Simulation summary

WC run on trigonal niobium digermanide in P3_212, #153, neutral Nb vacancy, niobium-rich, 27 atoms/cell (remark: doubtful: it includes the strain energy of another functional's geometry) finished: formation energy = 2.76 eV
PBE+rVV10L run on orthorhombic Sc2PBr2Cl in Pmmm, #47 finished: electronic DOS in a window of about ±0.4 eV centered on the Fermi energy = 0.326 states/eV per atom
DFT-PBE run on orthorhombic Ag2CuSn in Pmn2_1, #31, (100) surface, slab thickness = 4.6 Å finished: electronic DOS in a window of about ±0.2 eV centered on the Fermi energy = 0.497 states/eV per atom
DFT-PBE run on CuAu-ordered AlGaAs2 in P-4m2, neutral As vacancy, 32-atom cell, from the pure elements finished: formation energy = 3.61 eV
DFT-PBEsol run on trigonal TaMoN2 in P-3m1, #164 finished: V/N = 10.2 Å³/atom
HSE06@PBE run on orthorhombic arsenic mononitride in Cmc2_1, #36 finished: calculated energy band gap = 2.14 eV
DFT-PBEsol run on trigonal GaBBi2 in P3m1, #156, neutral Ga vacancy, periodic cell with 36 atoms finished: electronic DOS in a window of about ±0.4 eV centered on the Fermi energy = 0.230 states/eV per atom
MACE-MPA-0 (machine-learned potential) run on HgSbTe2 in P-6m2, (11-20) surface, 5.2 Å film finished: E_surf = 0.05 J m-2
DFT-PBEsol run on monoclinic Mg3ZnGe4Te12 in Pm, #6 finished: V/N = 28.8 Å³/atom
DFT-PBEsol run on tetragonal WGeSi in I4mm, #107, As dopant on a Ge site, 1 in every 9 substituted finished: electronic DOS in a window of about ±0.4 eV centered on the Fermi energy = 0.210 states/eV per atom
DFT-PBE run on tetragonal Zn2SeTe in P-4m2, #115, I dopant on a Te site, 1 in every 8 substituted finished: unit cell dimension a = 4.235 Å, c lattice constant = 5.992 Å, mean distance between the dopant and its 4 nearest neighbours = 2.882 Å, atomic volume change ΔΩ/Ω0 = 2.121 %
DFT-PBEsol run on trigonal NiPtSi in P31m, #157, As dopant on a Si site (next to 6 Ni and 3 Pt), 1 in every 9 substituted finished: unit cell dimension a = 6.474 Å, c lattice constant = 3.223 Å, mean distance between the dopant and its 9 nearest neighbours = 2.551 Å, atomic volume change ΔΩ/Ω0 = 0.826 %
DFT-HSE06 run on rhombohedral InGa2AlSb4 in R3m, #160, (11-20) surface, slab thickness = 11.0 Å finished: calculated energy band gap = 1.08 eV
PET-OMat-S (machine-learned potential) run on hexagonal ScNbInC in P-6m2, #187, neutral C vacancy, 32-site supercell, all Δμ = 0 relative to the elemental phases finished: formation energy = 2.59 eV
DFT-r2SCAN run on rock-salt titanium(IV) carbide, neutral C vacancy, periodic cell with 32 atoms finished: electronic DOS in a window of about ±0.4 eV centered on the Fermi energy = 0.203 states/eV per atom
DFT-PBEsol run on orthorhombic Nb2CN in Imm2, #44, (100) surface, slab thickness = 4.5 Å finished: E_surf = 3.23 J m-2
DFT-PBEsol run on HfPtSe3Te, P dopant on a Te site (next to 1 Hf and 2 Pt) in a sheet, with 25% phosphorus finished: distance between the outermost atomic planes = 3.659 Å, mean distance between the dopant and its 3 nearest neighbours = 2.458 Å, per-atom area change ΔA/A0 = -2.012 %
DFT-PBE run on monoclinic HfSi2N4 in Cc, #9, C dopant on a N site (site 1 of 4), 1 in every 16 substituted (remark: doubtful) finished: total magnetic moment per cell = 1 μB
DFT-PBEsol run on orthorhombic ditantalum pentoxide in Cmmm, #65, (010) surface, slab thickness = 19.5 Å finished: IP = 5.64 eV
rev-vdW-DF2 run on hexagonal Ga2SeS in P-6m2, #187, neutral S on the Ga site (next to 1 Ga and 3 Se), periodic cell with 32 atoms finished: total magnetic moment per cell = 1 μB, largest atomic spin magnetic moment = 0.322 μB
rev-vdW-DF2 run on monoclinic Ge2SSe in P2_1/m, #11, 2D sheet, 4L finished: conduction band minimum below the vacuum level = 3.80 eV
PBE+D3(BJ) run on MgPbO2 in P4mm, sheet, 2 layers (remark: doubtful) finished: IP = 4.29 eV
DFT (LDA) run on Zn2PBr in R3m finished: V/N = 22.3 Å³/atom
RPBE+D3 run on monoclinic In4Al2As5Sb in Cm, #8, neutral Sb on the As site (site 4 of 5), periodic cell with 36 atoms finished: calculated widest gap in the density of states around EF = 0.242 eV, calculated HOMO-LUMO gap = 0.242 eV